Computed values

| crystal | space group | system | functional | remark | result | experiment |
|---|---|---|---|---|---|---|
| Ta | Im-3m | randomly placed interstitial C atoms, 3.0 per 100 lattice sites, atoms at rest, averaged over directions | LDA + Kubo-Greenwood on PBEsol geometries | not checked against measurements | residual resistivity 15.1 μΩ cm; residual resistivity per defect concentration 5.0 μΩ cm per % of sites | - |
| SrRu2As2 | I4/mmm | r2SCAN structure | r²SCAN | - | product ρλ of resistivity and mean free path (constant mean free path, along a) 22.7 ×10⁻¹⁶ Ω m²; product ρλ of resistivity and mean free path (constant mean free path, along c) 23.6 ×10⁻¹⁶ Ω m²; product ρλ of resistivity and mean free path (constant mean free path, from the conductivity's mean over directions) 23.0 ×10⁻¹⁶ Ω m² | - |
| (201) NiSi surface | Pnma | outer planes as cut: Si/Ni/Si/Ni at depths of 0.0/0.4/0.5/0.6 Å, axes: 5.2 × 3.4 × 5.6 Å | rev-vdW-DF2 | not checked against measurements | work function 4.9 eV | NiSi (Pnma): work function 4.82 eV |
| the gas-phase reaction RuH2(PF3)4 → RuH2(PF3)3 + PF3 | - | - | RPBE//PBE0-D3(BJ) | the same calculation in ωB97M-V missed its lab check | reaction enthalpy at 298 K 124.0 kJ/mol | - |
| water-solvated [NbO(H2PO4)(OH)2(H2O)2] complex | - | octahedral, singlet, ligand bound by 1 phosphoryl O, protonated at phosphoryl O ×2; ligand, in any protonation state: phosphate | ωB97M-V/SMD//B3LYP-D4 with 12 explicit outer waters | - | total intrinsic atomic orbital charge on the outer waters 0.24 e | - |
| amorphous Si3N4 surface with 4.3 NH2 and 4.3 NH groups per nm² | - | Cl atom (bonded to Cl; accepting an H bond from N) of intact adsorbed Cl2, coverage 0.86 per nm² | r2SCAN ΔSCF on r2SCAN+rVV10 geometries | not checked against measurements; one small patch, and a learned potential made the glass; the surface is metastable, as it has a lower form; less sure, as electrons probably drifted into a level that the hole pulls down | core-level Cl 2p3/2 binding-energy shift (relative to Cl bonded to Cl in gaseous Cl2) -5.85 eV; final-state (screening) part of the Cl 2p3/2 shift (relative to Cl bonded to Cl in gaseous Cl2) -2.54 eV | - |
| the gas-phase dissociation RhMe(CO)4⁺ → Rh(CO)4⁺ + CH3 | - | - | ωB97M-V//ωB97X-D3(BJ) | not checked against measurements | dissociation energy at 0 K 0.80 eV | - |
| (0001) face of ruthenium with 25% of its hcp hollows filled by oxygen in a 2×2 superstructure | - | surface Ru atom (bonded to H, O and 9 Ru; 1.1 Å below the adsorbate-free surface's top heavy atom) beside the adsorbed product of the step H2O → OH* + H* (H2O dissociates at a bond to H), coverage 0.99 per nm² | r2SCAN+rVV10 | the product may have lower forms | bond length Ru-H 1.91 Å; bond length Ru-O 2.01 Å; shortest bond length Ru-Ru 2.55 Å; longest bond length Ru-Ru 2.84 Å | - |
| TiO2 in its rutile form | - | (110) film strained 25% of the way to the lattice of WO2, space group Imma, the ideal rutile cell's axes a ≤ b, single domain at 0 K and fixed strain | LDA | the same calculation in r2SCAN+rVV10 missed its lab check; undoped rutile TiO2 comes out much too soft | mean static permittivity 177; static permittivity normal to the film 116; static permittivity along a 140; static permittivity along b 140; static permittivity along c 250 | - |
| HF2⁻-induced Si-Si cleavage of Si(OSiH3)(SiH3)2-SiH3 in water (a cluster model of the Si side of the Si/native oxide interface) | - | 3 further explicit waters, etchant at 1 mol/L, direct path with no adduct | PBE0-D3(BJ)/SMD//B3LYP-D4 | this method missed its lab check; in ωB97M-V/SMD it lies below a neighboring minimum, so is no barrier from that side | Gibbs energy of the second transition state relative to the separated reactants (2 H transfers, 25 °C) 87.9 kJ/mol | - |
| substitutional Zn on the Ta site in amorphous Ta50Si20N30 | - | mean over sites | RPBE on r2SCAN geometries | not checked against measurements; a learned potential made the glass; some hops differ from the host atom's; sites were chosen for an easy hop of the host's atom | binding energy to a neighbouring Ta vacancy (positive if they attract) 0.23 eV | - |
| an O vacancy near the interface of amorphous SiO2 on amorphous InGaZnO4 (model 2) | - | 3.4 Å into the amorphous InGaZnO4 from interface 2 | r²SCAN | one site in one model; shallow levels aren't counted; includes a wider rearrangement of the stack; a lower structure may be missing | stable charge with the Fermi level at the VBM of amorphous InGaZnO4 2 e; stable charge with the Fermi level at the CBM of amorphous InGaZnO4 0.00 e | - |